{"formula": "amorphous InGaZnO4 of low density (4.75 g/cm³)", "case": "In atom (neighbours O at 2.07, 2.07, 2.11 and 2.20 Å; nearest metal Ga at 3.21 Å; 2.62 Å from the defect) at an O vacancy (charge +2; the missing O was bonded to 3 In; nearest metals In at 2.4 Å, In at 2.6 Å, In at 2.9 Å, Zn at 3.1 Å and In at 4.0 Å)", "xc": "HSE06 ΔSCF on r2SCAN geometries", "remark": "not checked against measurements; a learned potential made the glass; without the cell's charged background, about 0.2 eV higher per unit of positive charge", "In 3d core-level binding energy shift relative to the In average in the defect-free film [eV]": 0.82}